Calculated properties

gaseous Mo(iPrCp)H2, name: dihydrido(isopropylcyclopentadienyl)molybdenum | binary-encounter-Bethe (BEB) theory on Hartree-Fock orbitals with an ωB97M-V threshold (remark: not checked against measurements; Hartree-Fock's electronic state may differ from DFT's) | total electron-impact ionization cross section at 8 eV: 0.0588 Å² | total electron-impact ionization cross section at 10 eV: 0.491 Å² | total electron-impact ionization cross section at 12 eV: 1.63 Å² | total electron-impact ionization cross section at 15 eV: 4.04 Å² | total electron-impact ionization cross section at 20 eV: 9.11 Å² | total electron-impact ionization cross section at 30 eV: 16.5 Å²
gaseous Sc(SH)2, name: bis(sulfanyl)scandium | binary-encounter-Bethe (BEB) theory on Hartree-Fock orbitals with an ωB97M-V threshold (remark: not checked against measurements; Hartree-Fock's electronic state may differ from DFT's) | total electron-impact ionization cross section at 8 eV: 0.0986 Å² | total electron-impact ionization cross section at 10 eV: 0.349 Å² | total electron-impact ionization cross section at 12 eV: 1.59 Å² | total electron-impact ionization cross section at 15 eV: 3.73 Å² | total electron-impact ionization cross section at 20 eV: 6.84 Å² | total electron-impact ionization cross section at 30 eV: 10.2 Å²
gaseous Rh(Me-amd)2, name: bis(N,N'-dimethylacetamidinato)rhodium | binary-encounter-Bethe (BEB) theory on Hartree-Fock orbitals with an ωB97M-V threshold (remark: not checked against measurements; Hartree-Fock's electronic state may differ from DFT's) | total electron-impact ionization cross section at 8 eV: 0.390 Å² | total electron-impact ionization cross section at 10 eV: 1.32 Å² | total electron-impact ionization cross section at 12 eV: 2.68 Å² | total electron-impact ionization cross section at 15 eV: 5.47 Å² | total electron-impact ionization cross section at 20 eV: 12.4 Å² | total electron-impact ionization cross section at 30 eV: 22.9 Å²
gaseous BCl(NEt2), name: chloro(diethylamido)boron | binary-encounter-Bethe (BEB) theory on Hartree-Fock orbitals with an ωB97M-V threshold (remark: not checked against measurements) | total electron-impact ionization cross section at 8 eV: 0.0578 Å² | total electron-impact ionization cross section at 10 eV: 0.343 Å² | total electron-impact ionization cross section at 12 eV: 0.752 Å² | total electron-impact ionization cross section at 15 eV: 2.03 Å² | total electron-impact ionization cross section at 20 eV: 5.73 Å² | total electron-impact ionization cross section at 30 eV: 11.4 Å²
gaseous TiCl, name: titanium monochloride | binary-encounter-Bethe (BEB) theory on Hartree-Fock orbitals with an ωB97M-V threshold (remark: not checked against measurements; Hartree-Fock's electronic state may differ from DFT's) | total electron-impact ionization cross section at 8 eV: 0.296 Å² | total electron-impact ionization cross section at 10 eV: 0.834 Å² | total electron-impact ionization cross section at 12 eV: 1.39 Å² | total electron-impact ionization cross section at 15 eV: 2.73 Å² | total electron-impact ionization cross section at 20 eV: 4.51 Å² | total electron-impact ionization cross section at 30 eV: 6.37 Å²
gaseous Sn(NH2), name: amidotin | binary-encounter-Bethe (BEB) theory on Hartree-Fock orbitals with an ωB97M-V threshold (remark: not checked against measurements) | total electron-impact ionization cross section at 8 eV: 0.497 Å² | total electron-impact ionization cross section at 10 eV: 1.13 Å² | total electron-impact ionization cross section at 12 eV: 1.99 Å² | total electron-impact ionization cross section at 15 eV: 3.22 Å² | total electron-impact ionization cross section at 20 eV: 4.81 Å² | total electron-impact ionization cross section at 30 eV: 6.60 Å²
gaseous WI3, name: tungsten triiodide | binary-encounter-Bethe (BEB) theory on Hartree-Fock orbitals with an ωB97M-V threshold (remark: not checked against measurements; Hartree-Fock's electronic state may differ from DFT's) | total electron-impact ionization cross section at 8 eV: 0.0285 Å² | total electron-impact ionization cross section at 10 eV: 0.567 Å² | total electron-impact ionization cross section at 12 eV: 2.05 Å² | total electron-impact ionization cross section at 15 eV: 5.94 Å² | total electron-impact ionization cross section at 20 eV: 11.2 Å² | total electron-impact ionization cross section at 30 eV: 16.8 Å²
gaseous ZrF(NMe2), name: (dimethylamido)fluorozirconium | binary-encounter-Bethe (BEB) theory on Hartree-Fock orbitals with an ωB97M-V threshold (remark: not checked against measurements; Hartree-Fock's electronic state may differ from DFT's; a ground state's spin is unsure) | total electron-impact ionization cross section at 8 eV: 0.581 Å² | total electron-impact ionization cross section at 10 eV: 1.34 Å² | total electron-impact ionization cross section at 12 eV: 2.20 Å² | total electron-impact ionization cross section at 15 eV: 3.41 Å² | total electron-impact ionization cross section at 20 eV: 5.90 Å² | total electron-impact ionization cross section at 30 eV: 9.59 Å²
gaseous Hf(NMe2)3(OiPr), name: tris(dimethylamido)(isopropoxo)hafnium | binary-encounter-Bethe (BEB) theory on Hartree-Fock orbitals with an ωB97M-V threshold (remark: not checked against measurements; Hartree-Fock's electronic state may differ from DFT's) | total electron-impact ionization cross section at 8 eV: 0.0627 Å² | total electron-impact ionization cross section at 10 eV: 0.727 Å² | total electron-impact ionization cross section at 12 eV: 1.79 Å² | total electron-impact ionization cross section at 15 eV: 4.58 Å² | total electron-impact ionization cross section at 20 eV: 12.1 Å² | total electron-impact ionization cross section at 30 eV: 23.8 Å²
gaseous TiCpMe, name: (cyclopentadienyl)(methyl)titanium | binary-encounter-Bethe (BEB) theory on Hartree-Fock orbitals with an ωB97M-V threshold (remark: not checked against measurements; Hartree-Fock's electronic state may differ from DFT's) | total electron-impact ionization cross section at 8 eV: 0.258 Å² | total electron-impact ionization cross section at 10 eV: 0.834 Å² | total electron-impact ionization cross section at 12 eV: 2.01 Å² | total electron-impact ionization cross section at 15 eV: 3.87 Å² | total electron-impact ionization cross section at 20 eV: 7.64 Å² | total electron-impact ionization cross section at 30 eV: 12.9 Å²
gaseous ZrCpBr2, name: dibromo(cyclopentadienyl)zirconium | binary-encounter-Bethe (BEB) theory on Hartree-Fock orbitals with an ωB97M-V threshold (remark: not checked against measurements; Hartree-Fock's electronic state may differ from DFT's) | total electron-impact ionization cross section at 8 eV: 0.161 Å² | total electron-impact ionization cross section at 10 eV: 0.496 Å² | total electron-impact ionization cross section at 12 eV: 1.70 Å² | total electron-impact ionization cross section at 15 eV: 4.95 Å² | total electron-impact ionization cross section at 20 eV: 10.1 Å² | total electron-impact ionization cross section at 30 eV: 16.7 Å²
gaseous FeCp2, name: bis(cyclopentadienyl)iron | binary-encounter-Bethe (BEB) theory on Hartree-Fock orbitals with an ωB97M-V threshold (remark: not checked against measurements; its ionization threshold is unsure; Hartree-Fock's electronic state may differ from DFT's; may be too high, from the shift of the highest orbital) | total electron-impact ionization cross section at 8 eV: 1.97 Å² | total electron-impact ionization cross section at 10 eV: 4.55 Å² | total electron-impact ionization cross section at 12 eV: 6.69 Å² | total electron-impact ionization cross section at 15 eV: 9.48 Å² | total electron-impact ionization cross section at 20 eV: 14.8 Å² | total electron-impact ionization cross section at 30 eV: 22.3 Å²
gaseous HfHCl, name: chlorohydridohafnium | binary-encounter-Bethe (BEB) theory on Hartree-Fock orbitals with an ωB97M-V threshold (remark: not checked against measurements; Hartree-Fock's electronic state may differ from DFT's; spin-contaminated) | total electron-impact ionization cross section at 8 eV: 0.0964 Å² | total electron-impact ionization cross section at 10 eV: 0.732 Å² | total electron-impact ionization cross section at 12 eV: 1.35 Å² | total electron-impact ionization cross section at 15 eV: 2.81 Å² | total electron-impact ionization cross section at 20 eV: 5.08 Å² | total electron-impact ionization cross section at 30 eV: 7.48 Å²
gaseous HfI2, name: hafnium diiodide | binary-encounter-Bethe (BEB) theory on Hartree-Fock orbitals with an ωB97M-V threshold (remark: not checked against measurements; Hartree-Fock's electronic state may differ from DFT's; spin-contaminated) | total electron-impact ionization cross section at 8 eV: 0.0358 Å² | total electron-impact ionization cross section at 10 eV: 0.607 Å² | total electron-impact ionization cross section at 12 eV: 2.31 Å² | total electron-impact ionization cross section at 15 eV: 5.63 Å² | total electron-impact ionization cross section at 20 eV: 9.66 Å² | total electron-impact ionization cross section at 30 eV: 13.7 Å²
gaseous Sb(OH)2, name: dihydroxoantimony | binary-encounter-Bethe (BEB) theory on Hartree-Fock orbitals with an ωB97M-V threshold (remark: not checked against measurements) | total electron-impact ionization cross section at 8 eV: 0.0135 Å² | total electron-impact ionization cross section at 10 eV: 0.343 Å² | total electron-impact ionization cross section at 12 eV: 0.669 Å² | total electron-impact ionization cross section at 15 eV: 1.41 Å² | total electron-impact ionization cross section at 20 eV: 2.94 Å² | total electron-impact ionization cross section at 30 eV: 5.23 Å²
gaseous GeF, name: fluorogermylidyne radical | binary-encounter-Bethe (BEB) theory on Hartree-Fock orbitals with an ωB97M-V threshold (remark: not checked against measurements) | total electron-impact ionization cross section at 8 eV: 0.0957 Å² | total electron-impact ionization cross section at 10 eV: 0.499 Å² | total electron-impact ionization cross section at 12 eV: 0.840 Å² | total electron-impact ionization cross section at 15 eV: 1.35 Å² | total electron-impact ionization cross section at 20 eV: 2.21 Å² | total electron-impact ionization cross section at 30 eV: 3.45 Å²
gaseous In(MeCp)Me2, name: dimethyl(methylcyclopentadienyl)indium | binary-encounter-Bethe (BEB) theory on Hartree-Fock orbitals with an ωB97M-V threshold (remark: not checked against measurements) | total electron-impact ionization cross section at 8 eV: 0.0696 Å² | total electron-impact ionization cross section at 10 eV: 1.01 Å² | total electron-impact ionization cross section at 12 eV: 2.19 Å² | total electron-impact ionization cross section at 15 eV: 4.30 Å² | total electron-impact ionization cross section at 20 eV: 9.37 Å² | total electron-impact ionization cross section at 30 eV: 16.6 Å²
gaseous Rh(MeCp)2, name: bis(methylcyclopentadienyl)rhodium | binary-encounter-Bethe (BEB) theory on Hartree-Fock orbitals with an ωB97M-V threshold (remark: not checked against measurements; Hartree-Fock's electronic state may differ from DFT's) | total electron-impact ionization cross section at 8 eV: 0.761 Å² | total electron-impact ionization cross section at 10 eV: 1.81 Å² | total electron-impact ionization cross section at 12 eV: 3.47 Å² | total electron-impact ionization cross section at 15 eV: 6.39 Å² | total electron-impact ionization cross section at 20 eV: 12.9 Å² | total electron-impact ionization cross section at 30 eV: 22.8 Å²
gaseous SiMe2(NHSiMe3), name: dimethyl(trimethylsilylamido)silicon | binary-encounter-Bethe (BEB) theory on Hartree-Fock orbitals with an ωB97M-V threshold (remark: not checked against measurements) | total electron-impact ionization cross section at 8 eV: 0.351 Å² | total electron-impact ionization cross section at 10 eV: 0.777 Å² | total electron-impact ionization cross section at 12 eV: 1.32 Å² | total electron-impact ionization cross section at 15 eV: 3.14 Å² | total electron-impact ionization cross section at 20 eV: 8.53 Å² | total electron-impact ionization cross section at 30 eV: 16.1 Å²
gaseous Ta(NtBu)(NEtMe), name: (tert-butylimido)(ethylmethylamido)tantalum | binary-encounter-Bethe (BEB) theory on Hartree-Fock orbitals with an ωB97M-V threshold (remark: not checked against measurements; Hartree-Fock's electronic state may differ from DFT's) | total electron-impact ionization cross section at 8 eV: 0.565 Å² | total electron-impact ionization cross section at 10 eV: 1.38 Å² | total electron-impact ionization cross section at 12 eV: 2.68 Å² | total electron-impact ionization cross section at 15 eV: 5.18 Å² | total electron-impact ionization cross section at 20 eV: 11.0 Å² | total electron-impact ionization cross section at 30 eV: 19.6 Å²
gaseous Ir(Me-amd)(cod), name: (1,5-cyclooctadiene)(N,N'-dimethylacetamidinato)iridium | binary-encounter-Bethe (BEB) theory on Hartree-Fock orbitals with an ωB97M-V threshold (remark: not checked against measurements; Hartree-Fock's electronic state may differ from DFT's) | total electron-impact ionization cross section at 8 eV: 0.360 Å² | total electron-impact ionization cross section at 10 eV: 1.31 Å² | total electron-impact ionization cross section at 12 eV: 3.15 Å² | total electron-impact ionization cross section at 15 eV: 7.06 Å² | total electron-impact ionization cross section at 20 eV: 15.3 Å² | total electron-impact ionization cross section at 30 eV: 27.8 Å²
gaseous Ta(O)H, name: hydridooxotantalum | binary-encounter-Bethe (BEB) theory on Hartree-Fock orbitals with an ωB97M-V threshold (remark: not checked against measurements; Hartree-Fock's electronic state may differ from DFT's; a ground state's spin is unsure) | total electron-impact ionization cross section at 8 eV: 0.0227 Å² | total electron-impact ionization cross section at 10 eV: 0.358 Å² | total electron-impact ionization cross section at 12 eV: 0.772 Å² | total electron-impact ionization cross section at 15 eV: 1.79 Å² | total electron-impact ionization cross section at 20 eV: 3.47 Å² | total electron-impact ionization cross section at 30 eV: 5.39 Å²
gaseous ZnCl(NEtMe), name: chloro(ethylmethylamido)zinc | binary-encounter-Bethe (BEB) theory on Hartree-Fock orbitals with an ωB97M-V threshold (remark: not checked against measurements) | total electron-impact ionization cross section at 8 eV: 0.00216 Å² | total electron-impact ionization cross section at 10 eV: 0.373 Å² | total electron-impact ionization cross section at 12 eV: 0.725 Å² | total electron-impact ionization cross section at 15 eV: 2.21 Å² | total electron-impact ionization cross section at 20 eV: 5.56 Å² | total electron-impact ionization cross section at 30 eV: 10.5 Å²
gaseous SnMe(NH2)2, name: diamido(methyl)tin | binary-encounter-Bethe (BEB) theory on Hartree-Fock orbitals with an ωB97M-V threshold (remark: not checked against measurements) | total electron-impact ionization cross section at 8 eV: 0.132 Å² | total electron-impact ionization cross section at 10 eV: 0.484 Å² | total electron-impact ionization cross section at 12 eV: 1.09 Å² | total electron-impact ionization cross section at 15 eV: 2.41 Å² | total electron-impact ionization cross section at 20 eV: 5.10 Å² | total electron-impact ionization cross section at 30 eV: 8.81 Å²
gaseous HfBr3, name: hafnium tribromide | binary-encounter-Bethe (BEB) theory on Hartree-Fock orbitals with an ωB97M-V threshold (remark: not checked against measurements; Hartree-Fock's electronic state may differ from DFT's) | total electron-impact ionization cross section at 8 eV: 0.0199 Å² | total electron-impact ionization cross section at 10 eV: 0.284 Å² | total electron-impact ionization cross section at 12 eV: 0.575 Å² | total electron-impact ionization cross section at 15 eV: 3.24 Å² | total electron-impact ionization cross section at 20 eV: 7.49 Å² | total electron-impact ionization cross section at 30 eV: 12.2 Å²
gaseous Mo(CO)3(NH3), name: amminetricarbonylmolybdenum | binary-encounter-Bethe (BEB) theory on Hartree-Fock orbitals with an ωB97M-V threshold (remark: not checked against measurements; Hartree-Fock's electronic state may differ from DFT's) | total electron-impact ionization cross section at 8 eV: 0.305 Å² | total electron-impact ionization cross section at 10 eV: 1.52 Å² | total electron-impact ionization cross section at 12 eV: 2.63 Å² | total electron-impact ionization cross section at 15 eV: 3.97 Å² | total electron-impact ionization cross section at 20 eV: 6.89 Å² | total electron-impact ionization cross section at 30 eV: 11.9 Å²
gaseous RhCp(OH2), name: aqua(cyclopentadienyl)rhodium | binary-encounter-Bethe (BEB) theory on Hartree-Fock orbitals with an ωB97M-V threshold (remark: not checked against measurements; Hartree-Fock's electronic state may differ from DFT's) | total electron-impact ionization cross section at 8 eV: 0.529 Å² | total electron-impact ionization cross section at 10 eV: 1.57 Å² | total electron-impact ionization cross section at 12 eV: 2.91 Å² | total electron-impact ionization cross section at 15 eV: 5.12 Å² | total electron-impact ionization cross section at 20 eV: 9.03 Å² | total electron-impact ionization cross section at 30 eV: 14.7 Å²
gaseous Ru(CO)2(CNMe), name: dicarbonyl(methyl isocyanide)ruthenium | binary-encounter-Bethe (BEB) theory on Hartree-Fock orbitals with an ωB97M-V threshold (remark: not checked against measurements; Hartree-Fock's electronic state may differ from DFT's) | total electron-impact ionization cross section at 8 eV: 0.397 Å² | total electron-impact ionization cross section at 10 eV: 1.20 Å² | total electron-impact ionization cross section at 12 eV: 2.27 Å² | total electron-impact ionization cross section at 15 eV: 3.74 Å² | total electron-impact ionization cross section at 20 eV: 6.81 Å² | total electron-impact ionization cross section at 30 eV: 12.0 Å²
gaseous Ti(OiPr)2, name: diisopropoxotitanium | binary-encounter-Bethe (BEB) theory on Hartree-Fock orbitals with an ωB97M-V threshold (remark: not checked against measurements; Hartree-Fock's electronic state may differ from DFT's) | total electron-impact ionization cross section at 8 eV: 0.251 Å² | total electron-impact ionization cross section at 10 eV: 0.540 Å² | total electron-impact ionization cross section at 12 eV: 0.971 Å² | total electron-impact ionization cross section at 15 eV: 2.67 Å² | total electron-impact ionization cross section at 20 eV: 7.31 Å² | total electron-impact ionization cross section at 30 eV: 14.4 Å²
gaseous GeMe2Et, name: ethyldimethylgermanium | binary-encounter-Bethe (BEB) theory on Hartree-Fock orbitals with an ωB97M-V threshold (remark: not checked against measurements) | total electron-impact ionization cross section at 8 eV: 0.179 Å² | total electron-impact ionization cross section at 10 eV: 0.595 Å² | total electron-impact ionization cross section at 12 eV: 1.20 Å² | total electron-impact ionization cross section at 15 eV: 2.52 Å² | total electron-impact ionization cross section at 20 eV: 6.07 Å² | total electron-impact ionization cross section at 30 eV: 11.0 Å²